Computed values

RPBE gives a single Re adatom on bare θ-TaN(0001), ending in Ta (remark: the same calculation in r2SCAN+rVV10 missed its lab check on metal adatoms) an adsorption energy relative to the free atom (negative = bound) of -6.248 eV. rev-vdW-DF2 gives a single Na adatom on diamond(111), with one H on each top C atom (remark: the same calculation in r2SCAN+rVV10 missed its lab check on metal adatoms) an adsorption energy relative to the free atom (negative = bound) of -0.156 eV.